Calculations on the reaction Si-O + HBr → Si-Br + H-O of one molecule with one Si-O bond in amorphous silicon oxycarbide with 9% C and no H (modelled as Si42C10O64) (at one 1.68 Å bond picked for a low transition state, with the attacked Si bonded to 3 O and 1 C, and the leaving O to 2 Si at an angle of 125° to the bond, in the product) with r²SCAN+rVV10 (remark: the glass is a bond-switching model) yield a distance between the attacked Si and the leaving O of 3.58 Å, a d(Si–Br) between the attacked atom and the Br from the molecule of 2.24 Å, a distance between the attacking molecule's bromine and the transferring hydrogen of 2.22 Å and a separation between the departing oxygen and the hydrogen being transferred of 0.97 Å.
Calculations on the reaction Si-O + NH3 → Si-NH2 + H-O of one molecule with one Si-O bond in amorphous TiSi2O6 (at one 1.64 Å bond picked for a low transition state, with the attacked Si bonded to 4 O, and the leaving O to 1 Si and 1 Ti at an angle of 140° to the bond, at the transition state) with r²SCAN+rVV10 (remark: a learned potential made the glass) yield a distance between the attacked Si and the leaving O of 2.30 Å, a d(Si–N) between the attacked atom and the N from the molecule of 1.84 Å, a distance between the attacking molecule's nitrogen and the transferring hydrogen of 1.02 Å and a separation between the departing oxygen and the hydrogen being transferred of 2.15 Å.
Calculations on the reaction Si-O + HBr → Si-Br + H-O of one molecule with one Si-O bond in amorphous SiO2 with one OH group to six Si (modelled as Si36O75H6) (at one 1.64 Å bond picked for a low transition state, with the attacked Si bonded to 4 O, and the leaving O to 2 Si at an angle of 125° to the bond, in the product) with r²SCAN+rVV10 (remark: the glass is a bond-switching model) yield a distance between the attacked Si and the leaving O of 3.00 Å, a d(Si–Br) between the attacked atom and the Br from the molecule of 2.20 Å, a distance between the attacking molecule's bromine and the transferring hydrogen of 2.66 Å and a separation between the departing oxygen and the hydrogen being transferred of 0.97 Å.
Calculations on the reaction Si-O + HBr → Si-Br + H-O of one molecule with one Si-O bond in 7 at.% F-doped silica glass (SiOF) modeled as Si<sub>36</sub>F<sub>8</sub>O<sub>68</sub> (transition state for attack on a representative 1.62 Å Si–O bond, attacked Si coordinated by 4 O, leaving O by 2 Si at 150° to that bond) with r²SCAN+rVV10 (remark: the glass is a bond-switching model) yield a distance between the attacked Si and the leaving O of 2.20 Å, a d(Si–Br) between the attacked atom and the Br from the molecule of 2.37 Å, a distance between the attacking molecule's bromine and the transferring hydrogen of 2.33 Å and a separation between the departing oxygen and the hydrogen being transferred of 0.98 Å.
Calculations on the reaction Si-O + NH3 → Si-NH2 + H-O of one molecule with one Si-O bond in Hf<sub>2</sub>Si<sub>2</sub>O<sub>5</sub>N<sub>2</sub> (amorphous) (at one 1.61 Å bond picked for a low product, with the attacked Si bonded to 3 O and 1 N, and the leaving O to 1 Si and 1 Hf at an angle of 97° to the bond, with the molecule beside it, before it reacts) with r²SCAN+rVV10 (remark: a learned potential made the glass; other bonds change too) yield a distance between the attacked Si and the leaving O of 1.61 Å, a d(Si–N) between the attacked atom and the N from the molecule of 3.45 Å, a distance between the attacking molecule's nitrogen and the transferring hydrogen of 1.02 Å and a separation between the departing oxygen and the hydrogen being transferred of 2.82 Å.
Calculations on the reaction Si-O + H2S → Si-SH + H-O of one molecule with one Si-O bond in amorphous SiOCN with 11% H (modelled as Si40O40N18C10H14) (at one 1.68 Å bond picked for a low product, with the attacked Si bonded to 2 O, 1 N and 1 C, and the leaving O to 2 Si at an angle of 153° to the bond, in the product) with r²SCAN+rVV10 (remark: the glass is a bond-switching model) yield a distance between the attacked Si and the leaving O of 2.88 Å, a d(Si–S) between the attacked atom and the S from the molecule of 2.13 Å, a distance between the attacking molecule's sulfur and the transferring hydrogen of 3.04 Å and a separation between the departing oxygen and the hydrogen being transferred of 0.97 Å.
Calculations on the reaction Si-O + CH3OH → Si-OCH3 + H-O of one molecule with one Si-O bond in Si<sub>2</sub>N<sub>2</sub>O (amorphous) (pre-reaction complex at one representative 1.64 Å Si–O bond, attacked Si coordinated by 1 O and 3 N, leaving O by 2 Si, Si–O–Si angle 128°) with r²SCAN+rVV10 (remark: a learned potential made the glass; other bonds change too) yield a distance between the attacked Si and the leaving O of 1.65 Å, a d(Si–O) between the attacked atom and the O from the molecule of 3.33 Å, a distance between the attacking molecule's oxygen and the transferring hydrogen of 0.98 Å and a separation between the departing oxygen and the hydrogen being transferred of 1.61 Å.